Calculated properties

| Crystal | System | Theory | Remark | Result |
|---|---|---|---|---|
| In-Ga-Zn oxide (amorphous, 1:2:1 metal atomic ratio) | O atom (bonded to 3 Ga; 2.21 Å from the defect) at interstitial H (charge -1; as a hydroxyl; nearest metals In at 2.7 Å, In at 2.9 Å, Ga at 3.1 Å, Ga at 3.2 Å and In at 3.2 Å) | DFT-r2SCAN | such values missed their lab check; a learned potential made the glass; metals trap two of the electrons, and in HSE06 such forms are almost never as stable as charge +1; includes a lasting rearrangement of the glass | quadrupole coupling C_Q of ¹⁷O 4.88 MHz; field-gradient asymmetry η 0.12 |
| In-Ga-Zn oxide (amorphous, 4:1:1 metal atomic ratio) | O atom (bonded to 3 In; 2.88 Å from the defect) at an O vacancy with one H 2.5 Å away (charge -1; as H on metal; the missing O was bonded to 4 In; the metals nearest to the vacant site are In at 1.9 Å, In at 2.0 Å, In at 2.0 Å, In at 2.4 Å and In at 3.7 Å) | DFT-r2SCAN | such values missed their lab check; a learned potential made the glass; the structure isn't a minimum in HSE06; it may ionize in a larger cell; metals trap two of the electrons, and in HSE06 such forms are almost never as stable as charge +1; includes a lasting rearrangement of the glass | quadrupole coupling C_Q of ¹⁷O 5.51 MHz; field-gradient asymmetry η 0.28 |
| In-Ga-Zn oxide (amorphous, 1:1:2 metal atomic ratio) | O atom (bonded to 1 Ga and 2 Zn; 3.97 Å from the defect) at interstitial H (charge +1; as a hydroxyl; nearest metals Zn at 2.4 Å, Zn at 2.6 Å, Ga at 2.6 Å, In at 2.8 Å and Ga at 2.8 Å) | DFT-r2SCAN | such values missed their lab check; a learned potential made the glass | quadrupole coupling C_Q of ¹⁷O 4.34 MHz; field-gradient asymmetry η 0.21 |
| amorphous In2O3 | O atom (bonded to 3 In; 3.05 Å from the defect) at an O vacancy holding one H (charge +1; as H on metal; the missing O was bonded to 4 In; nearest metals In at 2.0 Å, In at 2.1 Å, In at 2.2 Å, In at 2.9 Å and In at 3.5 Å) | LAK on r2SCAN geometries | such values missed their lab check; a learned potential made the glass | quadrupole coupling C_Q of ¹⁷O 4.78 MHz |
| amorphous GaZnO_x (Ga/Zn = 1/2) | O atom (bonded to 2 Ga and 2 Zn at 1.94 to 2.05 Å), pristine structure from quench run 5 | HSE06 on r2SCAN geometries | such values missed their lab check; a learned potential made the glass | quadrupole coupling C_Q of ¹⁷O 3.14 MHz |
| amorphous In-Ga oxide (In:Ga = 2:1) | O atom (bonded to 1 In and 3 Ga at 1.95 to 2.38 Å), defect-free, quenched sample 8 | DFT-r2SCAN | such values missed their lab check; a learned potential made the glass | quadrupole coupling C_Q of ¹⁷O -2.20 MHz; field-gradient asymmetry η 0.84 |
| amorphous GaZnO_x (Ga/Zn = 5/1) | O atom (bonded to 2 Ga and 1 Zn; 3.86 Å from the defect) at an O vacancy holding one H (charge -1; as H on metal; the missing O was bonded to 3 Ga; nearest metals Ga at 1.8 Å, Ga at 1.8 Å, Ga at 1.9 Å, Zn at 3.6 Å and Ga at 3.6 Å) | DFT-r2SCAN | such values missed their lab check; a learned potential made the glass; metals trap two of the electrons; the sign means little, as η is near 1 | quadrupole coupling C_Q of ¹⁷O 5.06 MHz; field-gradient asymmetry η 0.96 |
| amorphous InGaZnO4 (cooled at 3 K/ps) | O atom (bonded to 2 In and 2 Zn; 2.64 Å from the defect) at an O vacancy holding one H (charge +1; as H on metal; the missing O was bonded to 2 In and 2 Zn; nearest metals Zn at 1.9 Å, In at 2.0 Å, Zn at 2.3 Å, In at 2.4 Å and Ga at 3.4 Å) | HSE06 on r2SCAN geometries | such values missed their lab check; a learned potential made the glass; the sign means little, as η is near 1 | quadrupole coupling C_Q of ¹⁷O 1.85 MHz |
| amorphous InGaO_x (In/Ga = 1/2) | O atom (bonded to 1 In and 2 Ga at 1.81 to 2.10 Å), pristine structure from quench run 4 | HSE06 on r2SCAN geometries | such values missed their lab check; a learned potential made the glass | quadrupole coupling C_Q of ¹⁷O 6.07 MHz |
| amorphous In-Zn oxide (In:Zn = 1:5) | O atom (bonded to 1 In and 3 Zn at 1.93 to 2.11 Å), defect-free, quenched sample 6 | HSE06 on r2SCAN geometries | such values missed their lab check; a learned potential made the glass | quadrupole coupling C_Q of ¹⁷O 2.38 MHz |
| In-Ga-Zn oxide (amorphous, 1:4:1 metal atomic ratio) | O atom (bonded to 1 In and 2 Ga; 3.38 Å from the defect) at an O vacancy (charge +2; the missing O was bonded to 3 Ga; nearest metals Ga at 1.7 Å, Ga at 2.3 Å, Ga at 2.3 Å, Ga at 3.4 Å and Ga at 3.6 Å) | DFT-r2SCAN | such values missed their lab check; a learned potential made the glass; the sign means little, as η is near 1 | quadrupole coupling C_Q of ¹⁷O -3.04 MHz; field-gradient asymmetry η 0.90 |
| In-Ga-Zn oxide (amorphous, 1:3:2 metal atomic ratio) | O atom (bonded to 1 In and 2 Ga at 1.82 to 2.15 Å), pristine structure from quench run 6 | DFT-r2SCAN | such values missed their lab check; a learned potential made the glass | quadrupole coupling C_Q of ¹⁷O 4.22 MHz; field-gradient asymmetry η 0.63 |
| In-Ga-Zn oxide (amorphous, 2:3:1 metal atomic ratio) | O atom (bonded to 1 In, 2 Ga and 1 Zn; 2.61 Å from the defect) at an O vacancy holding one H (charge +1; as H on metal; the missing O was bonded to 2 In, 1 Ga and 1 Zn; nearest metals Ga at 2.1 Å, In at 2.2 Å, Zn at 2.3 Å, In at 2.9 Å and Ga at 3.5 Å) | HSE06 on r2SCAN geometries | such values missed their lab check; a learned potential made the glass | quadrupole coupling C_Q of ¹⁷O -2.71 MHz |
| amorphous In-Ga-Zn oxide (In:Ga:Zn = 1:3:6) | O atom (bonded to 1 In and 2 Ga; to 1 In, 2 Ga and 1 Zn without the defect; 3.69 Å from the defect) at interstitial H (charge +1; as a hydroxyl; nearest metals Zn at 2.3 Å, Zn at 2.4 Å, Zn at 2.5 Å, Zn at 2.6 Å and In at 2.8 Å) | LAK on r2SCAN geometries | such values missed their lab check; a learned potential made the glass; includes a lasting rearrangement of the glass | quadrupole coupling C_Q of ¹⁷O 4.17 MHz |
| In-Ga-Zn oxide (amorphous, 3:1:2 metal atomic ratio) | O atom (bonded to 2 In, 1 Ga and 1 Zn; 3.21 Å from the defect) at interstitial H (charge -1; as a hydroxyl; nearest metals Zn at 2.6 Å, In at 2.8 Å, Ga at 2.8 Å, In at 2.8 Å and Zn at 2.9 Å) | DFT-r2SCAN | such values missed their lab check; a learned potential made the glass; it may ionize in a larger cell; metals trap two of the electrons, and in HSE06 such forms are almost never as stable as charge +1 | quadrupole coupling C_Q of ¹⁷O 3.64 MHz; field-gradient asymmetry η 0.36 |
| In-Ga-Zn oxide (amorphous, 2:1:3 metal atomic ratio) | O atom (bonded to 1 In, 1 Ga and 2 Zn; 3.85 Å from the defect) at two interstitial H from a split H2 (charge 0; as one H on metal and a hydroxyl; the metals nearest to either H are Zn at 1.7 Å, Zn at 1.8 Å, Zn at 2.2 Å, In at 2.6 Å and In at 2.8 Å) | HSE06 on r2SCAN geometries | such values missed their lab check; a learned potential made the glass | quadrupole coupling C_Q of ¹⁷O -3.37 MHz |
| amorphous InZnO_x (In/Zn = 2/1) | O atom (bonded to 3 In and 1 Zn at 2.09 to 2.24 Å), pristine structure from quench run 7 | HSE06 on r2SCAN geometries | such values missed their lab check; a learned potential made the glass | quadrupole coupling C_Q of ¹⁷O 3.99 MHz |
| amorphous In-Ga oxide (In:Ga = 1:5) | O atom (bonded to 3 Ga; 3.11 Å from the defect) at an O vacancy holding one H (charge -1; as H on metal; the missing O was bonded to 1 In and 2 Ga; nearest metals Ga at 1.3 Å, Ga at 2.0 Å, In at 2.2 Å, Ga at 3.5 Å and Ga at 3.6 Å) | HSE06 on r2SCAN geometries | such values missed their lab check; a learned potential made the glass; metals trap two of the electrons, and in HSE06 such forms are almost never as stable as charge +1 | quadrupole coupling C_Q of ¹⁷O 5.58 MHz |
| In-Ga-Zn oxide (amorphous, 10:1:1 metal atomic ratio) | O atom (bonded to 3 In at 2.09 to 2.21 Å), pristine structure from quench run 7 | DFT-r2SCAN | such values missed their lab check; a learned potential made the glass | quadrupole coupling C_Q of ¹⁷O -2.88 MHz; field-gradient asymmetry η 0.85 |
| amorphous In-Ga oxide (In:Ga = 3:1) | O atom (bonded to 2 In and 1 Ga at 1.82 to 2.11 Å), defect-free, quenched sample 7 | DFT-r2SCAN | such values missed their lab check; a learned potential made the glass | quadrupole coupling C_Q of ¹⁷O 5.44 MHz; field-gradient asymmetry η 0.32 |
| amorphous Ga-Zn oxide (Ga:Zn = 2:1) | O atom (bonded to 3 Ga; 3.46 Å from the defect) at an O vacancy holding two H (charge +2; as one H on metal and a hydroxyl; the missing O was bonded to 2 Ga and 2 Zn; nearest metals Ga at 1.7 Å, Ga at 2.3 Å, Zn at 2.4 Å, Zn at 2.5 Å and Ga at 3.5 Å) | LAK on r2SCAN geometries | such values missed their lab check; a learned potential made the glass | quadrupole coupling C_Q of ¹⁷O 6.06 MHz |
| amorphous GaZnO_x (Ga/Zn = 1/1) | O atom (neighbours Ga at 1.83 Å (which has 4 O), Ga at 1.87 Å (4 O), Zn at 1.93 Å (3 O); 2.88 Å from the defect) at an O vacancy holding two H (charge 0; as two H on metals; the missing O was bonded to 2 Ga and 1 Zn; nearest metals Ga at 1.8 Å, Ga at 2.1 Å, Zn at 2.1 Å, Ga at 3.5 Å and Zn at 3.7 Å) | DFT-r2SCAN | such values missed their lab check; a learned potential made the glass | quadrupole coupling C_Q of ¹⁷O 5.36 MHz; field-gradient asymmetry η 0.14 |
| amorphous In-Ga oxide (In:Ga = 1:1) | O atom (bonded to 1 In and 2 Ga; 2.58 Å from the defect) at interstitial H (charge -1; as H on metal; nearest metals In at 1.8 Å, In at 2.1 Å, Ga at 2.7 Å, In at 3.2 Å and Ga at 3.4 Å) | DFT-r2SCAN | such values missed their lab check; a learned potential made the glass; usually not the lowest form at this charge; includes a lasting rearrangement of the glass | quadrupole coupling C_Q of ¹⁷O 3.56 MHz; field-gradient asymmetry η 0.83 |
| In-Ga-Zn oxide (amorphous, 2:1:1 metal atomic ratio) | O atom (bonded to 3 In and 1 Zn; 3.12 Å from the defect) at interstitial H (charge +1; as a hydroxyl; nearest metals Zn at 2.5 Å, In at 2.6 Å, Zn at 2.7 Å, Ga at 2.9 Å and Zn at 2.9 Å) | LAK on r2SCAN geometries | such values missed their lab check; a learned potential made the glass; includes a lasting rearrangement of the glass | quadrupole coupling C_Q of ¹⁷O 2.53 MHz |
| am-Ga₂O₃ | O atom (bonded to 2 Ga; to 3 Ga without the defect; 3.18 Å from the defect) at interstitial H (charge -1; as a hydroxyl; nearest metals Ga at 2.5 Å, Ga at 2.5 Å, Ga at 2.7 Å, Ga at 2.9 Å and Ga at 3.1 Å) | LAK on r2SCAN geometries | such values missed their lab check; a learned potential made the glass; metals trap two of the electrons | quadrupole coupling C_Q of ¹⁷O 4.96 MHz |
| In-Ga-Zn oxide (amorphous, 3:2:1 metal atomic ratio) | O atom (bonded to 2 In and 2 Ga; 3.41 Å from the defect) at interstitial H (charge -1; as H on metal; nearest metals Zn at 1.7 Å, Zn at 1.8 Å, Ga at 3.1 Å, Zn at 3.1 Å and Ga at 3.2 Å) | LAK on r2SCAN geometries | such values missed their lab check; a learned potential made the glass; usually not the lowest form at this charge | quadrupole coupling C_Q of ¹⁷O 3.32 MHz |
| amorphous InZnO_x (In/Zn = 1/1) | O atom (bonded to 2 In and 2 Zn; to 1 In and 2 Zn without the defect; 3.68 Å from the defect) at interstitial H (charge +1; as a hydroxyl; nearest metals Zn at 2.5 Å, In at 2.6 Å, In at 2.6 Å, In at 2.7 Å and In at 3.1 Å) | LAK on r2SCAN geometries | such values missed their lab check; a learned potential made the glass; includes a lasting rearrangement of the glass | quadrupole coupling C_Q of ¹⁷O -2.10 MHz |
| amorphous InZnO_x (In/Zn = 1/2) | O atom (bonded to 2 In and 2 Zn at 1.96 to 2.23 Å), pristine structure from quench run 4 | HSE06 on r2SCAN geometries | such values missed their lab check; a learned potential made the glass | quadrupole coupling C_Q of ¹⁷O -2.53 MHz |
| amorphous GaZnO_x (Ga/Zn = 1/5) | O atom (bonded to 1 Ga and 3 Zn at 1.84 to 2.05 Å), pristine structure from quench run 3 | HSE06 on r2SCAN geometries | such values missed their lab check; a learned potential made the glass | quadrupole coupling C_Q of ¹⁷O -3.29 MHz |
| amorphous InZnO_x (In/Zn = 5/1) | O atom (bonded to 3 In and 1 Zn at 1.94 to 2.27 Å), pristine structure from quench run 7 | HSE06 on r2SCAN geometries | such values missed their lab check; a learned potential made the glass | quadrupole coupling C_Q of ¹⁷O -3.11 MHz |
| amorphous In-Ga-Zn oxide (In:Ga:Zn = 1:1:4) | O atom (bonded to 1 In, 1 Ga and 2 Zn; 2.95 Å from the defect) at an O vacancy holding one H (charge +1; as H on metal; the missing O was bonded to 1 In, 1 Ga and 2 Zn; nearest metals Ga at 1.8 Å, Zn at 2.0 Å, In at 2.5 Å, Zn at 2.6 Å and Ga at 3.2 Å) | DFT-r2SCAN | such values missed their lab check; a learned potential made the glass | quadrupole coupling C_Q of ¹⁷O -2.58 MHz; field-gradient asymmetry η 0.57 |
| In-Ga-Zn oxide (amorphous, 3:1:1 metal atomic ratio) | O atom (bonded to 1 In and 2 Ga; 3.77 Å from the defect) at interstitial H (charge -1; as a hydroxyl; nearest metals Ga at 2.5 Å, In at 2.6 Å, In at 2.7 Å, Zn at 2.8 Å and In at 2.8 Å) | DFT-r2SCAN | such values missed their lab check; a learned potential made the glass; it may ionize in a larger cell; metals trap two of the electrons, and in HSE06 such forms are almost never as stable as charge +1 | quadrupole coupling C_Q of ¹⁷O 3.96 MHz; field-gradient asymmetry η 0.77 |